Calculated properties

DFT-r2SCAN predicts that an NbOI2-type monolayer of TiOF2 (in a form that is antipolar, with alternate rows of cells reversed, on the polar form's lattice) (remark: not checked against measurements; the polar form is unstable) has a ΔE relative to the polar phase of -21.00 meV per 8-atom cell.